Relaxed structures from a DFT study of these cases:
- a 2-atom Zn cluster on bare ZrN(100)
- a single Zn adatom on bare ZrN(100)
- a 3-atom Zn cluster on bare ZrN(100)
- a 4-atom Zn cluster on bare ZrN(100)
- a 5-atom Zn cluster on bare ZrN(100)
- a 6-atom Zn cluster on bare ZrN(100)

They can include metastable forms and reference structures, such as a clean host or a free molecule. Learned potentials proposed many of the starting structures, and made any amorphous part.

A slab (N52ZnZr52), relaxed in r2SCAN+rVV10 with the first 52 atoms held:
105
Lattice="11.6696 0 0 0 11.6696 0 0 0 25.4" pbc="T T F"
N 0 0 2
Zr 2.244 0.449 2
N 4.488 0.898 2
Zr 6.732 1.346 2
N 8.977 1.795 2
Zr 11.221 2.244 2
N 1.795 2.693 2
Zr 4.04 3.142 2
N 6.284 3.591 2
Zr 8.528 4.04 2
N 10.772 4.488 2
Zr 1.346 4.937 2
N 3.591 5.386 2
Zr 5.835 5.835 2
N 8.079 6.284 2
Zr 10.323 6.732 2
N 0.898 7.181 2
Zr 3.142 7.63 2
N 5.386 8.079 2
Zr 7.63 8.528 2
N 9.874 8.977 2
Zr 0.449 9.425 2
N 2.693 9.874 2
Zr 4.937 10.323 2
N 7.181 10.772 2
Zr 9.425 11.221 2
Zr 0 0 4.289
N 2.244 0.449 4.289
Zr 4.488 0.898 4.289
N 6.732 1.346 4.289
Zr 8.977 1.795 4.289
N 11.221 2.244 4.289
Zr 1.795 2.693 4.289
N 4.04 3.142 4.289
Zr 6.284 3.591 4.289
N 8.528 4.04 4.289
Zr 10.772 4.488 4.289
N 1.346 4.937 4.289
Zr 3.591 5.386 4.289
N 5.835 5.835 4.289
Zr 8.079 6.284 4.289
N 10.323 6.732 4.289
Zr 0.898 7.181 4.289
N 3.142 7.63 4.289
Zr 5.386 8.079 4.289
N 7.63 8.528 4.289
Zr 9.874 8.977 4.289
N 0.449 9.425 4.289
Zr 2.693 9.874 4.289
N 4.937 10.323 4.289
Zr 7.181 10.772 4.289
N 9.425 11.221 4.289
N 0.003 0.002 6.609
Zr 2.25 0.445 6.573
N 4.489 0.895 6.637
Zr 6.729 1.341 6.573
N 8.972 1.795 6.609
Zr 11.219 2.243 6.581
N 1.796 2.688 6.609
Zr 4.043 3.137 6.583
N 6.286 3.587 6.609
Zr 8.527 4.041 6.581
N 10.772 4.488 6.603
Zr 1.347 4.936 6.581
N 3.589 5.389 6.609
Zr 5.832 5.84 6.583
N 8.078 6.288 6.609
Zr 10.325 6.733 6.581
N 0.902 7.182 6.609
Zr 3.145 7.636 6.573
N 5.385 8.082 6.637
Zr 7.624 8.531 6.573
N 9.871 8.975 6.609
Zr 0.454 9.428 6.583
N 2.696 9.875 6.637
Zr 4.937 10.323 6.606
N 7.179 10.771 6.637
Zr 9.421 11.218 6.583
Zr 11.664 0.003 8.779
Zr 4.487 0.915 8.848
Zr 8.979 1.801 8.778
Zr 1.79 2.696 8.778
Zr 6.286 3.596 8.779
Zr 10.772 4.488 8.776
Zr 3.588 5.381 8.779
Zr 8.085 6.281 8.778
Zr 0.895 7.176 8.778
Zr 5.387 8.062 8.849
Zr 9.88 8.974 8.779
Zr 2.676 9.873 8.848
N 4.937 10.323 8.772
Zr 7.199 10.773 8.849
N 2.224 0.459 8.874
N 6.743 1.366 8.874
N 11.223 2.245 8.924
N 4.039 3.137 8.931
N 8.529 4.037 8.924
N 1.345 4.939 8.923
N 5.835 5.839 8.931
N 10.321 6.731 8.924
N 3.131 7.61 8.874
N 7.65 8.517 8.874
N 0.453 9.425 8.931
N 9.421 11.221 8.931
Zn 4.937 10.322 10.915

A slab (N52ZnZr52), relaxed in r2SCAN+rVV10 with the first 52 atoms held:
105
Lattice="11.6696 0 0 0 11.6696 0 0 0 25.4" pbc="T T F"
N 0 0 2
Zr 2.244 0.449 2
N 4.488 0.898 2
Zr 6.732 1.346 2
N 8.977 1.795 2
Zr 11.221 2.244 2
N 1.795 2.693 2
Zr 4.04 3.142 2
N 6.284 3.591 2
Zr 8.528 4.04 2
N 10.772 4.488 2
Zr 1.346 4.937 2
N 3.591 5.386 2
Zr 5.835 5.835 2
N 8.079 6.284 2
Zr 10.323 6.732 2
N 0.898 7.181 2
Zr 3.142 7.63 2
N 5.386 8.079 2
Zr 7.63 8.528 2
N 9.874 8.977 2
Zr 0.449 9.425 2
N 2.693 9.874 2
Zr 4.937 10.323 2
N 7.181 10.772 2
Zr 9.425 11.221 2
Zr 0 0 4.289
N 2.244 0.449 4.289
Zr 4.488 0.898 4.289
N 6.732 1.346 4.289
Zr 8.977 1.795 4.289
N 11.221 2.244 4.289
Zr 1.795 2.693 4.289
N 4.04 3.142 4.289
Zr 6.284 3.591 4.289
N 8.528 4.04 4.289
Zr 10.772 4.488 4.289
N 1.346 4.937 4.289
Zr 3.591 5.386 4.289
N 5.835 5.835 4.289
Zr 8.079 6.284 4.289
N 10.323 6.732 4.289
Zr 0.898 7.181 4.289
N 3.142 7.63 4.289
Zr 5.386 8.079 4.289
N 7.63 8.528 4.289
Zr 9.874 8.977 4.289
N 0.449 9.425 4.289
Zr 2.693 9.874 4.289
N 4.937 10.323 4.289
Zr 7.181 10.772 4.289
N 9.425 11.221 4.289
Zr 2.247 0.444 6.584
N 4.49 0.894 6.608
Zr 6.732 1.348 6.581
N 8.977 1.795 6.603
Zr 11.221 2.243 6.581
N 1.793 2.696 6.608
Zr 4.037 3.146 6.584
N 6.284 3.595 6.608
Zr 8.529 4.04 6.581
N 10.776 4.489 6.608
Zr 1.349 4.943 6.573
N 3.59 5.388 6.635
Zr 5.829 5.838 6.574
N 8.076 6.282 6.608
Zr 10.328 6.735 6.584
N 0.9 7.182 6.636
Zr 3.142 7.63 6.605
N 5.384 8.078 6.636
Zr 7.626 8.525 6.584
N 9.878 8.979 6.608
Zr 0.455 9.422 6.573
N 2.693 9.872 6.636
Zr 4.934 10.317 6.574
N 7.177 10.772 6.608
Zr 9.424 11.22 6.581
N 0 11.665 6.608
Zr 11.665 0.002 8.778
Zr 4.49 0.902 8.778
Zr 8.977 1.795 8.776
Zr 1.793 2.689 8.778
Zr 6.288 3.588 8.778
Zr 10.77 4.484 8.778
Zr 3.592 5.37 8.845
Zr 8.083 6.282 8.778
Zr 0.882 7.18 8.845
N 3.142 7.63 8.777
Zr 5.402 8.08 8.845
Zr 9.87 8.979 8.778
Zr 2.692 9.89 8.845
Zr 7.183 10.776 8.778
N 2.244 0.444 8.931
N 6.734 1.344 8.925
N 11.22 2.246 8.925
N 4.04 3.147 8.932
N 8.526 4.038 8.925
N 1.335 4.918 8.875
N 5.854 5.824 8.875
N 10.328 6.732 8.932
N 7.625 8.528 8.932
N 0.43 9.436 8.875
N 4.948 10.342 8.875
N 9.428 11.222 8.925
Zn 3.142 7.63 10.931

A slab (N52ZnZr52), relaxed in RPBE with the first 52 atoms held:
105
Lattice="11.6696 0 0 0 11.6696 0 0 0 25.4" pbc="T T F"
N 0 0 2
Zr 2.244 0.449 2
N 4.488 0.898 2
Zr 6.732 1.346 2
N 8.977 1.795 2
Zr 11.221 2.244 2
N 1.795 2.693 2
Zr 4.04 3.142 2
N 6.284 3.591 2
Zr 8.528 4.04 2
N 10.772 4.488 2
Zr 1.346 4.937 2
N 3.591 5.386 2
Zr 5.835 5.835 2
N 8.079 6.284 2
Zr 10.323 6.732 2
N 0.898 7.181 2
Zr 3.142 7.63 2
N 5.386 8.079 2
Zr 7.63 8.528 2
N 9.874 8.977 2
Zr 0.449 9.425 2
N 2.693 9.874 2
Zr 4.937 10.323 2
N 7.181 10.772 2
Zr 9.425 11.221 2
Zr 0 0 4.289
N 2.244 0.449 4.289
Zr 4.488 0.898 4.289
N 6.732 1.346 4.289
Zr 8.977 1.795 4.289
N 11.221 2.244 4.289
Zr 1.795 2.693 4.289
N 4.04 3.142 4.289
Zr 6.284 3.591 4.289
N 8.528 4.04 4.289
Zr 10.772 4.488 4.289
N 1.346 4.937 4.289
Zr 3.591 5.386 4.289
N 5.835 5.835 4.289
Zr 8.079 6.284 4.289
N 10.323 6.732 4.289
Zr 0.898 7.181 4.289
N 3.142 7.63 4.289
Zr 5.386 8.079 4.289
N 7.63 8.528 4.289
Zr 9.874 8.977 4.289
N 0.449 9.425 4.289
Zr 2.693 9.874 4.289
N 4.937 10.323 4.289
Zr 7.181 10.772 4.289
N 9.425 11.221 4.289
N 0.001 0.001 6.637
Zr 2.247 0.448 6.617
Zr 6.731 1.344 6.617
N 8.975 1.796 6.638
Zr 11.22 2.243 6.622
N 1.795 2.691 6.638
Zr 4.041 3.139 6.625
N 6.285 3.59 6.637
Zr 8.527 4.04 6.622
N 10.772 4.488 6.636
Zr 1.347 4.936 6.622
N 3.589 5.387 6.637
Zr 5.833 5.838 6.625
N 8.079 6.286 6.638
Zr 10.324 6.733 6.622
N 0.9 7.181 6.638
Zr 3.143 7.633 6.618
Zr 7.628 8.529 6.617
N 9.873 8.975 6.637
Zr 0.452 9.427 6.625
Zr 4.937 10.323 6.643
Zr 9.422 11.219 6.625
N 4.489 0.895 6.657
N 5.385 8.081 6.657
N 2.695 9.875 6.657
N 7.179 10.771 6.657
Zr 11.666 0.002 8.836
Zr 8.978 1.799 8.836
Zr 1.792 2.694 8.836
Zr 6.285 3.594 8.836
Zr 10.772 4.488 8.834
Zr 3.589 5.383 8.836
Zr 8.082 6.282 8.836
Zr 0.896 7.178 8.836
Zr 9.878 8.975 8.836
Zr 4.487 0.911 8.876
Zr 5.387 8.065 8.876
Zr 2.679 9.873 8.876
N 4.937 10.323 8.893
Zr 7.195 10.773 8.876
N 2.231 0.456 8.976
N 6.74 1.359 8.976
N 11.222 2.245 9.004
N 4.039 3.139 9.011
N 8.529 4.038 9.004
N 1.345 4.938 9.004
N 5.835 5.837 9.011
N 10.322 6.731 9.004
N 3.135 7.617 8.976
N 7.643 8.521 8.976
N 0.451 9.425 9.011
N 9.423 11.221 9.011
Zn 4.937 10.326 11.31

A slab (N52ZnZr52), relaxed in PBEsol with the first 52 atoms held:
105
Lattice="11.6696 0 0 0 11.6696 0 0 0 25.4" pbc="T T F"
N 0 0 2
Zr 2.244 0.449 2
N 4.488 0.898 2
Zr 6.732 1.346 2
N 8.977 1.795 2
Zr 11.221 2.244 2
N 1.795 2.693 2
Zr 4.04 3.142 2
N 6.284 3.591 2
Zr 8.528 4.04 2
N 10.772 4.488 2
Zr 1.346 4.937 2
N 3.591 5.386 2
Zr 5.835 5.835 2
N 8.079 6.284 2
Zr 10.323 6.732 2
N 0.898 7.181 2
Zr 3.142 7.63 2
N 5.386 8.079 2
Zr 7.63 8.528 2
N 9.874 8.977 2
Zr 0.449 9.425 2
N 2.693 9.874 2
Zr 4.937 10.323 2
N 7.181 10.772 2
Zr 9.425 11.221 2
Zr 0 0 4.289
N 2.244 0.449 4.289
Zr 4.488 0.898 4.289
N 6.732 1.346 4.289
Zr 8.977 1.795 4.289
N 11.221 2.244 4.289
Zr 1.795 2.693 4.289
N 4.04 3.142 4.289
Zr 6.284 3.591 4.289
N 8.528 4.04 4.289
Zr 10.772 4.488 4.289
N 1.346 4.937 4.289
Zr 3.591 5.386 4.289
N 5.835 5.835 4.289
Zr 8.079 6.284 4.289
N 10.323 6.732 4.289
Zr 0.898 7.181 4.289
N 3.142 7.63 4.289
Zr 5.386 8.079 4.289
N 7.63 8.528 4.289
Zr 9.874 8.977 4.289
N 0.449 9.425 4.289
Zr 2.693 9.874 4.289
N 4.937 10.323 4.289
Zr 7.181 10.772 4.289
N 9.425 11.221 4.289
N 0.002 0.001 6.581
Zr 2.249 0.446 6.554
N 4.489 0.897 6.601
Zr 6.73 1.341 6.554
N 8.974 1.795 6.582
Zr 11.22 2.244 6.556
N 1.796 2.69 6.582
Zr 4.042 3.138 6.559
N 6.285 3.589 6.581
Zr 8.528 4.04 6.556
N 10.772 4.488 6.578
Zr 1.347 4.936 6.556
N 3.589 5.388 6.581
Zr 5.833 5.839 6.559
N 8.079 6.286 6.582
Zr 10.324 6.732 6.556
N 0.9 7.181 6.582
Zr 3.145 7.636 6.554
N 5.385 8.08 6.601
Zr 7.625 8.531 6.554
N 9.873 8.975 6.581
Zr 0.453 9.428 6.559
N 2.694 9.875 6.601
Zr 4.937 10.323 6.578
N 7.18 10.771 6.601
Zr 9.421 11.219 6.559
Zr 11.667 0.003 8.732
Zr 8.977 1.799 8.731
Zr 1.791 2.694 8.731
Zr 6.286 3.594 8.732
Zr 10.772 4.488 8.729
Zr 3.588 5.383 8.732
Zr 8.083 6.283 8.731
Zr 0.897 7.177 8.731
Zr 9.877 8.974 8.732
Zr 4.487 0.914 8.782
Zr 5.387 8.063 8.782
Zr 2.677 9.873 8.782
N 4.938 10.323 8.759
Zr 7.198 10.773 8.782
N 2.227 0.459 8.85
N 6.742 1.364 8.85
N 11.222 2.246 8.88
N 4.039 3.14 8.883
N 8.529 4.038 8.88
N 1.345 4.938 8.88
N 5.835 5.837 8.883
N 10.322 6.731 8.88
N 3.132 7.613 8.85
N 7.648 8.518 8.85
N 0.451 9.425 8.883
N 9.424 11.221 8.883
Zn 4.935 10.322 10.924

A slab (N52Zn2Zr52), relaxed in r2SCAN+rVV10 with the first 52 atoms held:
106
Lattice="11.6696 0 0 0 11.6696 0 0 0 25.4" pbc="T T F"
N 0 0 2
Zr 2.244 0.449 2
N 4.488 0.898 2
Zr 6.732 1.346 2
N 8.977 1.795 2
Zr 11.221 2.244 2
N 1.795 2.693 2
Zr 4.04 3.142 2
N 6.284 3.591 2
Zr 8.528 4.04 2
N 10.772 4.488 2
Zr 1.346 4.937 2
N 3.591 5.386 2
Zr 5.835 5.835 2
N 8.079 6.284 2
Zr 10.323 6.732 2
N 0.898 7.181 2
Zr 3.142 7.63 2
N 5.386 8.079 2
Zr 7.63 8.528 2
N 9.874 8.977 2
Zr 0.449 9.425 2
N 2.693 9.874 2
Zr 4.937 10.323 2
N 7.181 10.772 2
Zr 9.425 11.221 2
Zr 0 0 4.289
N 2.244 0.449 4.289
Zr 4.488 0.898 4.289
N 6.732 1.346 4.289
Zr 8.977 1.795 4.289
N 11.221 2.244 4.289
Zr 1.795 2.693 4.289
N 4.04 3.142 4.289
Zr 6.284 3.591 4.289
N 8.528 4.04 4.289
Zr 10.772 4.488 4.289
N 1.346 4.937 4.289
Zr 3.591 5.386 4.289
N 5.835 5.835 4.289
Zr 8.079 6.284 4.289
N 10.323 6.732 4.289
Zr 0.898 7.181 4.289
N 3.142 7.63 4.289
Zr 5.386 8.079 4.289
N 7.63 8.528 4.289
Zr 9.874 8.977 4.289
N 0.449 9.425 4.289
Zr 2.693 9.874 4.289
N 4.937 10.323 4.289
Zr 7.181 10.772 4.289
N 9.425 11.221 4.289
N 0.005 0 6.621
Zr 2.254 0.441 6.576
Zr 6.73 1.34 6.573
N 8.974 1.795 6.61
Zr 11.221 2.247 6.584
N 1.798 2.684 6.613
Zr 4.04 3.131 6.581
N 6.284 3.591 6.614
Zr 8.527 4.05 6.581
N 10.77 4.497 6.613
Zr 1.347 4.934 6.584
N 3.594 5.386 6.61
Zr 5.837 5.841 6.573
Zr 10.313 6.741 6.576
N 0.893 7.181 6.621
Zr 3.142 7.639 6.577
N 5.383 8.076 6.628
Zr 7.63 8.53 6.593
Zr 0.449 9.425 6.583
Zr 4.938 10.321 6.593
N 7.184 10.775 6.628
Zr 9.425 11.212 6.577
N 4.49 0.891 6.658
N 8.078 6.29 6.658
N 9.872 8.976 6.658
N 2.695 9.875 6.658
N 7.612 8.54 8.745
N 4.955 10.311 8.745
Zr 11.667 0.006 8.788
Zr 8.987 1.81 8.777
Zr 1.793 2.695 8.784
Zr 6.284 3.591 8.784
Zr 10.774 4.486 8.784
Zr 3.58 5.371 8.777
Zr 0.9 7.175 8.788
N 2.241 0.45 8.875
Zr 4.497 0.897 8.883
N 6.748 1.365 8.881
N 11.228 2.246 8.93
N 4.042 3.128 8.93
N 8.526 4.053 8.93
N 1.339 4.935 8.93
N 5.82 5.816 8.881
Zr 8.07 6.284 8.883
N 10.326 6.731 8.875
N 3.13 7.603 8.883
Zr 5.36 8.043 8.862
Zr 9.875 8.982 8.885
N 0.448 9.425 8.94
Zr 2.692 9.869 8.884
Zr 7.207 10.808 8.862
N 9.438 11.247 8.883
Zn 7.483 8.629 10.928
Zn 5.084 10.222 10.927

A slab (N52Zn2Zr52), relaxed in r2SCAN+rVV10 with the first 52 atoms held:
106
Lattice="11.6696 0 0 0 11.6696 0 0 0 25.4" pbc="T T F"
N 0 0 2
Zr 2.244 0.449 2
N 4.488 0.898 2
Zr 6.732 1.346 2
N 8.977 1.795 2
Zr 11.221 2.244 2
N 1.795 2.693 2
Zr 4.04 3.142 2
N 6.284 3.591 2
Zr 8.528 4.04 2
N 10.772 4.488 2
Zr 1.346 4.937 2
N 3.591 5.386 2
Zr 5.835 5.835 2
N 8.079 6.284 2
Zr 10.323 6.732 2
N 0.898 7.181 2
Zr 3.142 7.63 2
N 5.386 8.079 2
Zr 7.63 8.528 2
N 9.874 8.977 2
Zr 0.449 9.425 2
N 2.693 9.874 2
Zr 4.937 10.323 2
N 7.181 10.772 2
Zr 9.425 11.221 2
Zr 0 0 4.289
N 2.244 0.449 4.289
Zr 4.488 0.898 4.289
N 6.732 1.346 4.289
Zr 8.977 1.795 4.289
N 11.221 2.244 4.289
Zr 1.795 2.693 4.289
N 4.04 3.142 4.289
Zr 6.284 3.591 4.289
N 8.528 4.04 4.289
Zr 10.772 4.488 4.289
N 1.346 4.937 4.289
Zr 3.591 5.386 4.289
N 5.835 5.835 4.289
Zr 8.079 6.284 4.289
N 10.323 6.732 4.289
Zr 0.898 7.181 4.289
N 3.142 7.63 4.289
Zr 5.386 8.079 4.289
N 7.63 8.528 4.289
Zr 9.874 8.977 4.289
N 0.449 9.425 4.289
Zr 2.693 9.874 4.289
N 4.937 10.323 4.289
Zr 7.181 10.772 4.289
N 9.425 11.221 4.289
Zr 2.244 0.448 6.582
N 4.489 0.897 6.607
Zr 6.734 1.347 6.582
N 8.977 1.792 6.608
Zr 11.22 2.242 6.58
N 1.795 2.692 6.607
Zr 4.04 3.142 6.582
N 6.284 3.592 6.607
Zr 8.528 4.042 6.58
N 10.771 4.492 6.608
Zr 1.345 4.937 6.582
N 3.59 5.386 6.607
Zr 5.835 5.836 6.582
N 8.08 6.286 6.617
Zr 10.32 6.742 6.584
N 0.895 7.182 6.616
Zr 3.139 7.631 6.58
N 5.389 8.08 6.608
Zr 7.64 8.53 6.584
N 9.874 8.977 6.612
Zr 0.439 9.423 6.583
N 2.69 9.874 6.608
Zr 4.939 10.323 6.58
N 7.183 10.771 6.617
Zr 9.428 11.211 6.584
N -0.001 11.667 6.616
Zr 4.489 0.898 8.779
Zr 8.977 1.796 8.779
Zr 1.796 2.692 8.779
Zr 6.283 3.592 8.779
Zr 10.772 4.488 8.779
Zr 3.59 5.386 8.779
Zr 8.08 6.286 8.791
Zr 0.896 7.182 8.79
Zr 5.386 8.079 8.779
Zr 9.874 8.977 8.845
Zr 2.693 9.874 8.779
Zr 7.184 10.771 8.791
Zr -0.001 11.667 8.79
N 2.245 0.448 8.923
N 6.733 1.348 8.923
N 11.221 2.243 8.922
N 4.04 3.142 8.925
N 8.528 4.041 8.922
N 1.346 4.936 8.923
N 5.834 5.836 8.923
N 10.328 6.711 8.895
N 3.14 7.63 8.922
N 7.608 8.524 8.894
N 0.469 9.429 8.897
N 4.939 10.323 8.922
N 9.422 11.243 8.895
Zn 9.78 8.968 11.714
Zn 9.667 8.976 14.374

A slab (N52Zn2Zr52), relaxed in RPBE with the first 52 atoms held:
106
Lattice="11.6696 0 0 0 11.6696 0 0 0 25.4" pbc="T T F"
N 0 0 2
Zr 2.244 0.449 2
N 4.488 0.898 2
Zr 6.732 1.346 2
N 8.977 1.795 2
Zr 11.221 2.244 2
N 1.795 2.693 2
Zr 4.04 3.142 2
N 6.284 3.591 2
Zr 8.528 4.04 2
N 10.772 4.488 2
Zr 1.346 4.937 2
N 3.591 5.386 2
Zr 5.835 5.835 2
N 8.079 6.284 2
Zr 10.323 6.732 2
N 0.898 7.181 2
Zr 3.142 7.63 2
N 5.386 8.079 2
Zr 7.63 8.528 2
N 9.874 8.977 2
Zr 0.449 9.425 2
N 2.693 9.874 2
Zr 4.937 10.323 2
N 7.181 10.772 2
Zr 9.425 11.221 2
Zr 0 0 4.289
N 2.244 0.449 4.289
Zr 4.488 0.898 4.289
N 6.732 1.346 4.289
Zr 8.977 1.795 4.289
N 11.221 2.244 4.289
Zr 1.795 2.693 4.289
N 4.04 3.142 4.289
Zr 6.284 3.591 4.289
N 8.528 4.04 4.289
Zr 10.772 4.488 4.289
N 1.346 4.937 4.289
Zr 3.591 5.386 4.289
N 5.835 5.835 4.289
Zr 8.079 6.284 4.289
N 10.323 6.732 4.289
Zr 0.898 7.181 4.289
N 3.142 7.63 4.289
Zr 5.386 8.079 4.289
N 7.63 8.528 4.289
Zr 9.874 8.977 4.289
N 0.449 9.425 4.289
Zr 2.693 9.874 4.289
N 4.937 10.323 4.289
Zr 7.181 10.772 4.289
N 9.425 11.221 4.289
N 0.002 0 6.644
Zr 2.248 0.444 6.618
Zr 6.733 1.343 6.619
N 8.977 1.795 6.636
Zr 11.22 2.245 6.624
N 1.797 2.688 6.641
Zr 4.041 3.136 6.622
N 6.284 3.591 6.639
Zr 8.527 4.046 6.621
N 10.771 4.493 6.641
Zr 1.348 4.936 6.624
N 3.591 5.386 6.636
Zr 5.835 5.839 6.619
Zr 10.319 6.738 6.618
N 0.896 7.181 6.644
Zr 3.142 7.636 6.62
Zr 7.632 8.53 6.631
Zr 0.448 9.425 6.626
Zr 4.937 10.321 6.63
Zr 9.425 11.214 6.62
N 4.49 0.893 6.672
N 8.078 6.289 6.672
N 5.386 8.079 6.664
N 9.872 8.975 6.675
N 2.696 9.876 6.675
N 7.181 10.772 6.663
Zr 11.668 0.005 8.84
Zr 8.982 1.803 8.833
Zr 1.794 2.696 8.838
Zr 6.284 3.591 8.839
Zr 10.775 4.484 8.837
Zr 3.586 5.378 8.834
Zr 0.899 7.176 8.84
Zr 4.491 0.905 8.9
Zr 8.079 6.275 8.899
Zr 5.371 8.06 8.901
N 7.618 8.527 8.85
Zr 9.876 8.979 8.919
Zr 2.69 9.872 8.914
N 4.949 10.322 8.851
Zr 7.197 10.793 8.902
N 2.238 0.455 8.965
N 6.742 1.357 8.982
N 11.226 2.244 9.006
N 4.04 3.136 9.008
N 8.529 4.045 9.008
N 1.343 4.937 9.006
N 5.826 5.826 8.983
N 10.33 6.725 8.963
N 3.134 7.611 8.968
N 0.449 9.425 9.018
N 9.434 11.241 8.967
Zn 7.637 8.676 11.245
Zn 4.972 10.188 11.251

A slab (N52Zn2Zr52), relaxed in PBEsol with the first 52 atoms held:
106
Lattice="11.6696 0 0 0 11.6696 0 0 0 25.4" pbc="T T F"
N 0 0 2
Zr 2.244 0.449 2
N 4.488 0.898 2
Zr 6.732 1.346 2
N 8.977 1.795 2
Zr 11.221 2.244 2
N 1.795 2.693 2
Zr 4.04 3.142 2
N 6.284 3.591 2
Zr 8.528 4.04 2
N 10.772 4.488 2
Zr 1.346 4.937 2
N 3.591 5.386 2
Zr 5.835 5.835 2
N 8.079 6.284 2
Zr 10.323 6.732 2
N 0.898 7.181 2
Zr 3.142 7.63 2
N 5.386 8.079 2
Zr 7.63 8.528 2
N 9.874 8.977 2
Zr 0.449 9.425 2
N 2.693 9.874 2
Zr 4.937 10.323 2
N 7.181 10.772 2
Zr 9.425 11.221 2
Zr 0 0 4.289
N 2.244 0.449 4.289
Zr 4.488 0.898 4.289
N 6.732 1.346 4.289
Zr 8.977 1.795 4.289
N 11.221 2.244 4.289
Zr 1.795 2.693 4.289
N 4.04 3.142 4.289
Zr 6.284 3.591 4.289
N 8.528 4.04 4.289
Zr 10.772 4.488 4.289
N 1.346 4.937 4.289
Zr 3.591 5.386 4.289
N 5.835 5.835 4.289
Zr 8.079 6.284 4.289
N 10.323 6.732 4.289
Zr 0.898 7.181 4.289
N 3.142 7.63 4.289
Zr 5.386 8.079 4.289
N 7.63 8.528 4.289
Zr 9.874 8.977 4.289
N 0.449 9.425 4.289
Zr 2.693 9.874 4.289
N 4.937 10.323 4.289
Zr 7.181 10.772 4.289
N 9.425 11.221 4.289
N 0.003 0 6.588
Zr 2.252 0.444 6.556
N 4.49 0.893 6.618
Zr 6.73 1.341 6.554
N 8.975 1.796 6.581
Zr 11.222 2.247 6.559
N 1.797 2.688 6.584
Zr 4.04 3.133 6.559
N 6.284 3.591 6.583
Zr 8.527 4.049 6.559
N 10.77 4.493 6.584
Zr 1.346 4.935 6.559
N 3.592 5.385 6.581
Zr 5.837 5.84 6.554
N 8.078 6.288 6.618
Zr 10.315 6.737 6.556
N 0.894 7.181 6.588
Zr 3.142 7.637 6.557
N 5.384 8.078 6.594
Zr 7.63 8.529 6.567
N 9.873 8.975 6.617
Zr 0.449 9.425 6.563
N 2.694 9.876 6.617
Zr 4.937 10.322 6.567
N 7.183 10.773 6.594
Zr 9.425 11.214 6.557
Zr 11.667 0.005 8.738
Zr 8.983 1.805 8.731
Zr 1.795 2.693 8.735
Zr 6.284 3.591 8.736
Zr 10.773 4.488 8.735
Zr 3.584 5.376 8.731
Zr 0.9 7.177 8.738
N 7.617 8.539 8.734
N 4.95 10.312 8.734
N 2.24 0.452 8.848
Zr 4.496 0.899 8.811
Zr 8.071 6.282 8.811
N 10.328 6.729 8.848
Zr 5.361 8.046 8.79
Zr 9.877 8.982 8.809
Zr 2.691 9.869 8.809
Zr 7.206 10.806 8.79
N 6.746 1.364 8.853
N 11.227 2.247 8.882
N 4.04 3.132 8.883
N 8.527 4.049 8.883
N 1.341 4.935 8.882
N 5.821 5.817 8.853
N 3.131 7.608 8.855
N 0.449 9.425 8.885
N 9.437 11.243 8.855
Zn 7.459 8.628 10.924
Zn 5.107 10.226 10.924

A slab (N52Zn2Zr52), relaxed in RPBE with the first 52 atoms held:
106
Lattice="11.6696 0 0 0 11.6696 0 0 0 25.4" pbc="T T F"
N 0 0 2
Zr 2.244 0.449 2
N 4.488 0.898 2
Zr 6.732 1.346 2
N 8.977 1.795 2
Zr 11.221 2.244 2
N 1.795 2.693 2
Zr 4.04 3.142 2
N 6.284 3.591 2
Zr 8.528 4.04 2
N 10.772 4.488 2
Zr 1.346 4.937 2
N 3.591 5.386 2
Zr 5.835 5.835 2
N 8.079 6.284 2
Zr 10.323 6.732 2
N 0.898 7.181 2
Zr 3.142 7.63 2
N 5.386 8.079 2
Zr 7.63 8.528 2
N 9.874 8.977 2
Zr 0.449 9.425 2
N 2.693 9.874 2
Zr 4.937 10.323 2
N 7.181 10.772 2
Zr 9.425 11.221 2
Zr 0 0 4.289
N 2.244 0.449 4.289
Zr 4.488 0.898 4.289
N 6.732 1.346 4.289
Zr 8.977 1.795 4.289
N 11.221 2.244 4.289
Zr 1.795 2.693 4.289
N 4.04 3.142 4.289
Zr 6.284 3.591 4.289
N 8.528 4.04 4.289
Zr 10.772 4.488 4.289
N 1.346 4.937 4.289
Zr 3.591 5.386 4.289
N 5.835 5.835 4.289
Zr 8.079 6.284 4.289
N 10.323 6.732 4.289
Zr 0.898 7.181 4.289
N 3.142 7.63 4.289
Zr 5.386 8.079 4.289
N 7.63 8.528 4.289
Zr 9.874 8.977 4.289
N 0.449 9.425 4.289
Zr 2.693 9.874 4.289
N 4.937 10.323 4.289
Zr 7.181 10.772 4.289
N 9.425 11.221 4.289
Zr 2.244 0.448 6.623
N 4.489 0.898 6.637
Zr 6.733 1.347 6.622
N 8.977 1.794 6.636
Zr 11.221 2.242 6.621
N 1.795 2.693 6.637
Zr 4.04 3.142 6.623
N 6.284 3.591 6.637
Zr 8.528 4.042 6.62
N 10.772 4.49 6.636
Zr 1.346 4.937 6.622
N 3.591 5.386 6.637
Zr 5.835 5.836 6.622
N 8.08 6.286 6.643
Zr 10.322 6.739 6.624
N 0.896 7.182 6.643
Zr 3.14 7.63 6.621
N 5.388 8.08 6.638
Zr 7.637 8.53 6.627
Zr 0.443 9.424 6.625
N 2.692 9.874 6.636
Zr 4.939 10.323 6.621
N 7.183 10.771 6.643
Zr 9.427 11.215 6.624
N -0.001 11.668 6.643
N 9.874 8.977 6.651
Zr 0.001 0.001 8.842
Zr 4.489 0.899 8.836
Zr 8.977 1.796 8.833
Zr 1.796 2.693 8.835
Zr 6.284 3.591 8.835
Zr 10.772 4.488 8.833
Zr 3.591 5.386 8.835
Zr 8.079 6.283 8.842
Zr 0.898 7.18 8.842
Zr 5.388 8.08 8.835
Zr 2.694 9.875 8.833
Zr 7.181 10.774 8.842
Zr 9.875 8.976 8.89
N 2.245 0.448 9.006
N 6.733 1.349 9.005
N 11.221 2.244 9.004
N 4.04 3.142 9.005
N 8.528 4.04 9.003
N 1.346 4.936 9.006
N 5.834 5.836 9.006
N 10.328 6.72 8.987
N 3.141 7.631 9.004
N 7.615 8.525 8.995
N 0.461 9.427 8.989
N 4.939 10.324 9.003
N 9.425 11.236 8.986
Zn 9.691 8.983 12.032
Zn 8.124 9.021 14.666
